amorphous HfO2 with 6.7 OH per nm², full inhibitor layer of p-toluidine (bound by toluidine + OH* → C7H8N* + H2O), 1.19 nm² cell, 4.2 molecules per nm² by r2SCAN+rVV10 (remark: one patch of a glass that a learned potential made; the full layer is unfavourable at 200 °C and 100 Pa) -> highest occupied level of the slab (relative to vacuum) -4.25 eV, lowest unoccupied level of the slab (relative to vacuum) -1.49 eV